First-principles data

| Formula | Symmetry | Theory | Total magnetic moment per atom [Bohr magnetons per atom] |
|---|---|---|---|
| Ag2 In3 Mg1 | P-4m2 | r²SCAN | 0.0 |
| Al1 Cr1 O3 | R-3 | r²SCAN+U | 0.0 |
| Ga1 N3 Sr3 | P63/m | r²SCAN | 0.0 |
| alpha-Mg2V2O7 | P21/c | r²SCAN+U | 0.0 |